Simulation summary

Li2Pd3O4 (Immm) | r2SCAN | electron density-of-states effective mass 5.8 m_0 | conduction band effective density of states Nc at room temperature 3.5e+20 per cm³ | energy distance from the lowest conduction band to the next 0.25 eV | valence-band hole effective mass 0.72 m_0 | valence band DOS mass 2.3 m_0 | effective valence band density of states (300 K) 9e+19 per cm³
Li3Cr2(PO4)2F2 (P-1) | r2SCAN+U | electron density-of-states effective mass 5.9 m_0 | conduction band effective density of states Nc at room temperature 3.6e+20 per cm³ | gap to the next-higher conduction band in the same spin channel 0.11 eV | absolute energy difference between the majority- and minority-spin conduction band edges 0.78 eV | valence-band hole effective mass 9.5 m_0 | valence band DOS mass 7.2 m_0
CaZnAsI (R-3m) | r2SCAN+rVV10 | electron density-of-states effective mass 0.46 m_0 | conduction band effective density of states Nc at room temperature 7.9e+18 per cm³ | energy distance from the lowest conduction band to the next 1.05 eV | valence-band hole effective mass 0.72 m_0 | valence band DOS mass 1.7 m_0 | effective valence band density of states (300 K) 5.6e+19 per cm³
CaDyCuTe3 (P2_1/m) | r2SCAN+rVV10 | electron density-of-states effective mass 0.75 m_0 | conduction band effective density of states Nc at room temperature 1.6e+19 per cm³ | energy distance from the lowest conduction band to the next 0.38 eV | valence-band hole effective mass 0.59 m_0 | valence band DOS mass 1.2 m_0 | effective valence band density of states (300 K) 3.3e+19 per cm³
K3NdDy2Se6 (C2/m) | r2SCAN+rVV10 | electron density-of-states effective mass 1.4 m_0 | conduction band effective density of states Nc at room temperature 4e+19 per cm³ | energy distance from the lowest conduction band to the next 0.37 eV | valence-band hole effective mass 0.71 m_0 | valence band DOS mass 1.3 m_0 | effective valence band density of states (300 K) 3.8e+19 per cm³
TeOF2 (P2_1) | r2SCAN | electron density-of-states effective mass 2.5 m_0 | conduction band effective density of states Nc at room temperature 1e+20 per cm³ | energy distance from the lowest conduction band to the next 0.14 eV | valence-band hole effective mass 3.3 m_0 | valence band DOS mass 4.0 m_0 | effective valence band density of states (300 K) 2e+20 per cm³
C2H8I2N4S2 (C2/c) | r2SCAN+rVV10 | electron density-of-states effective mass 4.5 m_0 | conduction band effective density of states Nc at room temperature 2.4e+20 per cm³ | energy distance from the lowest conduction band to the next 0.00 eV | valence-band hole effective mass 1.9 m_0 | valence band DOS mass 2.3 m_0 | effective valence band density of states (300 K) 8.5e+19 per cm³
Sn6SiO8 (P6_3mc) | r2SCAN | electron density-of-states effective mass 1.0 m_0 | conduction band effective density of states Nc at room temperature 2.5e+19 per cm³ | energy distance from the lowest conduction band to the next 0.55 eV | valence-band hole effective mass 3.9 m_0 | valence band DOS mass 12 m_0 | effective valence band density of states (300 K) 1e+21 per cm³
CdInPS (R3m) | r2SCAN+rVV10 | electron density-of-states effective mass 0.11 m_0 | conduction band effective density of states Nc at room temperature 9.4e+17 per cm³ | energy distance from the lowest conduction band to the next 1.15 eV | valence-band hole effective mass 0.49 m_0 | valence band DOS mass 1.2 m_0 | effective valence band density of states (300 K) 3.1e+19 per cm³
Rb4CuAgP2 (C2/m) | r2SCAN+rVV10 | electron density-of-states effective mass 0.48 m_0 | conduction band effective density of states Nc at room temperature 8.5e+18 per cm³ | energy distance from the lowest conduction band to the next 0.30 eV | valence-band hole effective mass 3.2 m_0 | valence band DOS mass 2.7 m_0 | effective valence band density of states (300 K) 1.1e+20 per cm³
C11H18N2Sn (P-1) | r2SCAN+rVV10 | electron density-of-states effective mass 4.9 m_0 | conduction band effective density of states Nc at room temperature 2.7e+20 per cm³ | energy distance from the lowest conduction band to the next 0.02 eV | valence-band hole effective mass 7.6 m_0 | valence band DOS mass 11 m_0 | effective valence band density of states (300 K) 8.7e+20 per cm³
C4H12CoO9 (Cc) | r2SCAN+U+rVV10 | electron density-of-states effective mass 16 m_0 | conduction band effective density of states Nc at room temperature 1.7e+21 per cm³ | gap to the next-higher conduction band in the same spin channel 0.00 eV | absolute energy difference between the majority- and minority-spin conduction band edges 0.03 eV | valence-band hole effective mass 24 m_0 | valence band DOS mass 10 m_0
K2TiW3O12 (R-3m) | r2SCAN | electron density-of-states effective mass 3.8 m_0 | conduction band effective density of states Nc at room temperature 1.9e+20 per cm³ | energy distance from the lowest conduction band to the next 0.00 eV | valence-band hole effective mass 2.2 m_0 | valence band DOS mass 8.9 m_0 | effective valence band density of states (300 K) 6.7e+20 per cm³
RbK4CuO2Se (P4/mmm) | r2SCAN+rVV10 | electron density-of-states effective mass 2.3 m_0 | conduction band effective density of states Nc at room temperature 9e+19 per cm³ | energy distance from the lowest conduction band to the next 1.59 eV | valence-band hole effective mass 5.1 m_0 | valence band DOS mass 10 m_0 | effective valence band density of states (300 K) 8.2e+20 per cm³
Sr3SnAt2 (Immm) | r2SCAN+rVV10 | electron density-of-states effective mass 0.36 m_0 | conduction band effective density of states Nc at room temperature 5.4e+18 per cm³ | energy distance from the lowest conduction band to the next 0.85 eV | valence-band hole effective mass 0.34 m_0 | valence band DOS mass 0.62 m_0 | effective valence band density of states (300 K) 1.2e+19 per cm³
C4H8Cl2O2Sn (P2_1/c) | r2SCAN+rVV10 | electron density-of-states effective mass 1.9 m_0 | conduction band effective density of states Nc at room temperature 6.6e+19 per cm³ | energy distance from the lowest conduction band to the next 0.00 eV | valence-band hole effective mass 5.1 m_0 | valence band DOS mass 6.4 m_0 | effective valence band density of states (300 K) 4.1e+20 per cm³
CoHPO4·H2O (R-3) | r2SCAN+U | electron density-of-states effective mass 21 m_0 | conduction band effective density of states Nc at room temperature 2.4e+21 per cm³ | gap to the next-higher conduction band in the same spin channel 0.00 eV | absolute energy difference between the majority- and minority-spin conduction band edges 0.06 eV | valence-band hole effective mass 13 m_0 | valence band DOS mass 9.5 m_0
SrCrAtO6 (P312) | r2SCAN | electron density-of-states effective mass 1.6 m_0 | conduction band effective density of states Nc at room temperature 4.9e+19 per cm³ | gap to the next-higher conduction band in the same spin channel 0.24 eV | valence-band hole effective mass 4.2 m_0 | valence band DOS mass 9.6 m_0 | effective valence band density of states (300 K) 7.5e+20 per cm³
Pb2HgNpO8 (Cmmm) | r2SCAN | electron density-of-states effective mass 2.7 m_0 | conduction band effective density of states Nc at room temperature 1.1e+20 per cm³ | gap to the next-higher conduction band in the same spin channel 0.08 eV | valence-band hole effective mass 14 m_0 | valence band DOS mass 11 m_0 | effective valence band density of states (300 K) 8.9e+20 per cm³
BaYCuFeO5 (P4mm) | r2SCAN+U | electron density-of-states effective mass 2.3 m_0 | conduction band effective density of states Nc at room temperature 8.7e+19 per cm³ | gap to the next-higher conduction band in the same spin channel 1.74 eV | valence-band hole effective mass 0.59 m_0 | valence band DOS mass 2.6 m_0 | effective valence band density of states (300 K) 1.1e+20 per cm³
CdVO3 (Pnma) | r2SCAN+U | electron density-of-states effective mass 4.5 m_0 | conduction band effective density of states Nc at room temperature 2.4e+20 per cm³ | gap to the next-higher conduction band in the same spin channel 0.00 eV | absolute energy difference between the majority- and minority-spin conduction band edges 0.53 eV | valence-band hole effective mass 2.6 m_0 | valence band DOS mass 1.8 m_0
Li2ScTiO4 (Imm2) | r2SCAN+U | electron density-of-states effective mass 1.2 m_0 | conduction band effective density of states Nc at room temperature 3.2e+19 per cm³ | gap to the next-higher conduction band in the same spin channel 0.53 eV | valence-band hole effective mass 13 m_0 | valence band DOS mass 14 m_0 | effective valence band density of states (300 K) 1.3e+21 per cm³
S2BrCl (P1) | r2SCAN+rVV10 | electron density-of-states effective mass 3.7 m_0 | conduction band effective density of states Nc at room temperature 1.8e+20 per cm³ | energy distance from the lowest conduction band to the next 0.23 eV | valence-band hole effective mass 3.1 m_0 | valence band DOS mass 5.3 m_0 | effective valence band density of states (300 K) 3.1e+20 per cm³
W3MoSe4S4 (P-6m2) | r2SCAN+rVV10 | electron density-of-states effective mass 1.2 m_0 | conduction band effective density of states Nc at room temperature 3.5e+19 per cm³ | energy distance from the lowest conduction band to the next 0.31 eV | valence-band hole effective mass 0.91 m_0 | valence band DOS mass 0.83 m_0 | effective valence band density of states (300 K) 1.9e+19 per cm³